Computed values

With r²SCAN, we obtain for GaRu3 (100) (space group #139) (5.6 Å thick film) an average nearest-neighbor distance of 2.591 Å, a film thickness t from the outermost nuclear positions of 3.779 Å and a smallest interatomic separation of 2.519 Å.